DFT results

transition-state theory on ωB97M-V//r2SCAN+rVV10 gives the reaction O-H* + Mo(MeCp)(CO)2(NO) → O-Mo(CO)2(NO)* + MeCpH (Mo(MeCp)(CO)2(NO) = dicarbonyl(methylcyclopentadienyl)(nitrosyl)molybdenum) on methylated amorphous SiO2 (a model of SiOCH), with 2.8 Si-CH3 and 1.4 OH per nm² (1.45 nm² cell, gas at 10 Pa) (remark: not checked against measurements; one patch of a glass that a learned potential made; the slab may have a lower form) an EA (Arrhenius) for volatile product desorption at 250 °C of 1.09 eV and a log10 k_des (k_des in s⁻¹) for the gaseous product at 250 °C of 8.0.